gas-phase reaction HfCpCl3 + SiH(OSiH3)3 → HfHCl3 + Si(OSiH3)3(cyclo[CHCHCHCHCH]), second reactant: a molecular model of a hydride; surface modeled: silica / ωB97X-D3(BJ) / newly formed Hf–H bond distance in product 1 1.83 angstrom / Mayer's bond order for the new hafnium-hydrogen bond in the first-listed product 0.98 / Hirshfeld charge of Hf in the first product 0.66 e / distance between the newly bonded Si and C atoms in the second product 1.87 angstrom / MBO of the newly formed Si–C bond in product 2 0.98 / partial atomic charge (Hirshfeld) of the reaction-center Si in product 2 0.56 e
gaseous HfHCl3⁺, doublet, cation of: trichlorohydridohafnium / ωB97X-D3(BJ) / Hf–H distance 1.973 angstrom / smallest hafnium–chlorine internuclear separation (central atom to ligand) 2.264 angstrom / center-to-ligand d_max(Hf–Cl) 2.365 angstrom / minimum Cl-Hf-Cl angle 118 degrees / largest chlorine–hafnium–chlorine bond angle 121 degrees / smallest chlorine–hafnium–hydrogen angle 49 degrees
gaseous HfHCl3, name: trichlorohydridohafnium / ωB97X-D3(BJ) / Hf–H distance 1.825 angstrom / center-to-ligand Hf-Cl separation 2.317 angstrom / ∠Cl–Hf–Cl 113 degrees / bond angle ∠(Cl–Hf–H) 106 degrees